DFT results

compound & space group & case & functional & remark & result \\
\hline
NaSrInF$_{6}$ & #149 & - & PBEsol & - & lowest q = 0 optical phonon frequency ν$_{opt}$ (minus sign if imaginary) 72.32 cm⁻¹; average high-frequency dielectric constant 2.121; orientationally averaged refractive index in the long-wavelength limit 1.456; extraordinary minus ordinary refractive index -0.009 \\
CsTlO$_{2}$ & #166 & -2.25% equibiaxial strain in (0001) & LDA & without LO-TO splitting & highest optical phonon frequency at Γ 434 cm⁻¹ \\
BaSrAu$_{4}$Ag$_{2}$Zn$_{4}$ & #12 & - & r2SCAN+D3(BJ) & - & volume 21 Å³ per atom \\
Ru$_{2}$Cu$_{2}$Zn$_{3}$Cd & #69 & -1% equibiaxial strain in (001) & r²SCAN & - & lowest q = 0 optical phonon frequency ν$_{opt}$ (minus sign if imaginary) 59.14 cm⁻¹ \\
NaAlNH & P63mc & - & CAM-B3LYP & - & elastic stiffness constant C$_{33}$ 121.9 GPa; elastic stiffness constant C$_{44}$ 45.01 GPa; ν (Hill average) 0.214; polycrystalline longitudinal sound velocity 8.573 km s⁻¹; transverse sound velocity v$_{t}$ of the polycrystalline aggregate 5.173 km s⁻¹; θ$_{D}$ from the mean sound velocity 762.1 K \\
CdB2GeO6 & R-3 & on the lattice of MgB2GeO6 & HSE06 & - & theoretical E$_{g}$ 6.5 eV \\
CsLiZnO$_{2}$ & #156 & - & PET-OMAD-S (machine-learned potential) & - & elastic stiffness constant C$_{44}$ 29.28 GPa; ν (Hill average) 0.273; polycrystalline longitudinal sound velocity 4.697 km s⁻¹; transverse sound velocity v$_{t}$ of the polycrystalline aggregate 2.623 km s⁻¹; θ$_{D}$ from the mean sound velocity 357.5 K \\
SrPbSSe & #123 & - & HSE06 & - & volume 29 Å³ per atom \\
MgPb$_{4}$Se$_{5}$ & #160 & - & B3LYP+SOC & - & volume 38 Å³ per atom \\
Sr$_{2}$MgCrO$_{6}$ & #87 & - & r²SCAN & - & isotropic shear modulus μ (Hill approximation) 76.94 GPa; VRH Young's modulus 196.6 GPa; ν (Hill average) 0.278; polycrystalline longitudinal sound velocity 7.053 km s⁻¹; transverse sound velocity v$_{t}$ of the polycrystalline aggregate 3.912 km s⁻¹ \\
WMoN & #12 & - & r²SCAN & - & electrical resistivity at 300 K 41 μΩ-cm \\
K$_{3}$TeO$_{3}$F$_{3}$ & #146 & - & PBEsol & - & conduction-band effective mass 0.77 mₑ \\
ScCa$_{2}$BiO$_{6}$ & #146 & +1.12% shear deformation between [0001] and [11$\bar{2}$0] & GW (G₀W₀@HSE06) & - & theoretical E$_{g}$ 4.7 eV \\
ZrAuZn2 & Fm-3m & on the lattice of TiAuZn2 & vdW-DF-cx & - & theoretical E$_{g}$ 0.0 eV \\
Ca$_{6}$ZrSe$_{8}$ & #225 & - & PBEsol & - & conduction-band effective mass 0.57 mₑ \\
TiSi & P4/mmm & on the lattice of TiAl & HSE06 & without LO-TO splitting & highest optical phonon frequency at Γ 273 cm⁻¹ \\
Ga$_{4}$BiSb$_{3}$ & #215 & - & r²SCAN & - & mass density 5.982 g cm⁻³; mean nearest-neighbour distance 2.673 angstrom; lattice parameter a 6.187 angstrom; mean nearest-neighbour (NN) distance of antimony for a coordination number of 4 2.666 angstrom; mean nearest-neighbour (NN) distance of bismuth for a coordination number of 4 2.718 angstrom \\
BaMgAg$_{2}$In$_{2}$ & #164 & - & PBEsol & - & out-of-plane (c-axis) ρλ product 48.17 10⁻¹⁶ Ω m² \\
Ca$_{3}$S$_{2}$Se & #164 & - & LDA & doubtful: it includes the strain energy of another functional's geometry & heat of formation -2.4 eV per atom \\
SrRu$_{2}$S$_{4}$O$_{2}$ & #5 & biaxially strained by +2% in the (001) plane, cell otherwise fixed & MS1 & - & mean density of states in a window of roughly ±0.2 eV centred on E$_{F}$ 0.470 states/eV per atom \\
Pb$_{4}$Hg$_{2}$Se$_{5}$Te & #164 & - & PBEsol & - & mean density of states in a window of roughly ±0.4 eV centred on E$_{F}$ 0.211 states/eV per atom; isotropic shear modulus μ (Hill approximation) 18.65 GPa; VRH Young's modulus 50.44 GPa; elastic stiffness constant C$_{11}$ 80.89 GPa; elastic stiffness constant C$_{12}$ 46.06 GPa; elastic stiffness constant C$_{13}$ 45.28 GPa \\
MgIrRhAl & #216 & - & HSE06 & - & lowest q = 0 optical phonon frequency ν$_{opt}$ (minus sign if imaginary) 189.1 cm⁻¹ \\
NdPdGa$_{6}$ & #123 & - & SevenNet-l3i5 (machine-learned potential) & - & elastic stiffness constant C$_{44}$ 9.76 GPa; ν (Hill average) 0.435; polycrystalline longitudinal sound velocity 3.522 km s⁻¹; transverse sound velocity v$_{t}$ of the polycrystalline aggregate 1.198 km s⁻¹; θ$_{D}$ from the mean sound velocity 151.1 K \\
MoRh2Zn & P4/mmm & - & RPA@r2SCAN & - & heat of formation -0.3 eV per atom \\